Simulation summary

| formula | system | functional | remark | shortest O–Al bond length [Å] | largest bond length d(O–Al) [Å] | distance from surface O to the bonded Zr atom of the adsorbate [Å] |
|---|---|---|---|---|---|---|
| bare amorphous Al2O3 | surface O atom (bonded to 2 Al, and to Zr of the adsorbate; 0.2 Å above the adsorbate-free surface's top heavy atom; one of 2 alike) beside intact adsorbed ZrCl4, coverage 0.90 per nm² | r2SCAN+rVV10 | one small patch, and a learned potential made the glass; at best metastable, as a reacted form is lower | 1.77 | 1.90 | 2.16 |